With hybrid DFT (HSE06), we obtain for V_{P} in monoclinic RuPS [#14] (remark: further charges may be stable) a trap level Et − Ev (+1/0) of 0.36 eV, a trap depth Ec − Et (+1/0) of 0.87 eV, a trap level Et − Ev (0/-1) of 0.71 eV and a trap depth Ec − Et (0/-1) of 0.53 eV.
Calculations on a configurationally random alloy of CaSe0.75Mo0.25O4 [#88] with DFT (r2SCAN) yield a V/N of 12.5 Å³ per atom.